crystal  system  theory  remark  E_ads of the molecule (negative = bound) [eV]
dried amorphous SiO2, with strained, exposed Si and 1.4 free OH per nm²  tetrakis(ethylmethylamido)hafnium adsorbed, 1.45 nm² cell  ωB97M-V//r²SCAN+rVV10  not checked against measurements; one patch of a glass that a learned potential made; the slab has a lower form  -3.89